Calculated properties

tetragonal MgB2O4 [I4/m] was studied in SevenNet-l3i5 (machine-learned potential), where its softest optical mode frequency at q = 0 (negative if unstable) equals 143.2 1/cm.

NaAcFeH6 [P3m1] was studied in HSE, where its calculated Eg (direct) equals 3.049 eV.

Within GGA-PBEsol, tetragonal Co2FeSi [P4/mmm] is found to have a density ρ of 7.829 g/cm³, an average distance from each atom to its closest neighbor of 2.405 Å, an a-axis lattice constant of 3.878 Å, a unit-cell edge length c of 2.846 Å and a Si-site bond length averaged over the 8 nearest neighbours of 2.405 Å.

Within optB88-vdW, tetragonal Pb2PtLaSi [I4mm] (+2.4% uniaxial strain along [110]) is found to have a calculated electronic band gap of 0.0 eV.

trigonal MgCd2Se2Te [P3m1] was studied in r²SCAN, where its cell volume per atom equals 30 Å³ per atom.

rhombohedral SnCdPb2S4 [R-3m] was studied in r²SCAN, where its ΔEf equals -0.6 eV per atom.

monoclinic ordered In0.25Ga0.25Al0.5N [C2/m] was studied in r²SCAN, where its cell volume per atom equals 10 Å³ per atom.

tetragonal ReRbO4 [I41/a] (+1% biaxial strain in the (100) plane) was studied in r²SCAN, where its calculated electronic band gap equals 4.7 eV.

Re2Pt2Se5Te3 [P3m1] was studied in r²SCAN+rVV10 (remark: doubtful), where its cell volume per atom equals 23 Å³ per atom.

tetragonal Sn3Sb [I-42d] was studied in GGA-PBEsol, where its softest optical mode frequency at q = 0 (negative if unstable) equals 24.55 1/cm.

orthorhombic Ti3TaSi2 [Fmm2] was studied in LDA, where its calculated electronic band gap equals 0.0 eV.

trigonal Y2SrS3 [P-3m1] (P3m1 order with 33% unlike pairs) was studied in HSEsol (remark: doubtful: a label or description may not fit the structure that was computed), where its D(E) averaged from about 0.4 eV below to about 0.4 eV above EF equals 0.293 states/eV per atom.